Computed values

Formula, System, Functional, Remark, ¹⁷O QCC (C_Q) [MHz], Quadrupolar asymmetry parameter η_Q
InGaZnO4 quenched into the amorphous state at 3 K ps⁻¹, "O atom (bonded to 2 In and 2 Ga; 3.70 Å from the defect) at an O vacancy (charge 0; the missing O was bonded to 3 Ga; nearest metals Ga at 1.7 Å, Ga at 1.9 Å, Ga at 2.4 Å, Ga at 2.8 Å and Zn at 3.3 Å)", DFT (r2SCAN), such values missed their lab check; a learned potential made the glass, 3.13, 0.39